Computed values

Sr2PdPtO6 in P312 by DFT-PBEsol -> mh* (harmonic average over directions) 2.377 m_e, isotropic shear modulus μ (Hill approximation) 41.99 GPa, E_VRH 110.2 GPa, Γ-point frequency of the computational cell's topmost phonon branch 620.9 cm-1, ΔH_mix relative to SrPdO3 (P6322) and SrPtO3 (P6322) -2.322 meV atom⁻¹, polycrystalline Poisson's ratio ν (Hill average) 0.312
Ca3AlO4F in I4/mcm, tetragonal by DFT-r2SCAN -> mh* (harmonic average over directions) 1.836 m_e
ordered InAl0.5Ga0.5BP3 in P1, triclinic by DFT-PBEsol -> mh* (harmonic average over directions) 0.252 m_e, isotropic shear modulus μ (Hill approximation) 55.66 GPa, E_VRH 139.5 GPa, Γ-point frequency of the computational cell's topmost phonon branch 696.7 cm-1, ΔH_mix relative to InGaBP3 (Cm) and InAlBP3 (Cm) 0.116 meV atom⁻¹, polycrystalline Poisson's ratio ν (Hill average) 0.254
Pb4GeS4Se in R3m, rhombohedral by r2SCAN+rVV10 -> mh* (harmonic average over directions) 0.133 m_e